{"formula": "L12 TaRh3", "sg": "Pm-3m", "case": "Zr substituting for Ta, 1 in 8", "xc": "BLYP", "density of electronic states g(E) within roughly 0.4 eV on either side of the Fermi level [states/eV per atom]": 0.665}
{"formula": "Y-Ni-Al compound Y₂NiAl₈", "sg": "P4/mmm, #123", "case": "neutral Al vacancy defect (Vac_Al) (site 2 of 3), 33-atom cell", "xc": "optB88-vdW", "density of electronic states g(E) within roughly 0.4 eV on either side of the Fermi level [states/eV per atom]": 0.330}